Simulation summary

monoclinic FeCoB₂ [P2₁/m] | r²SCAN | E_form: -0.24 eV atom⁻¹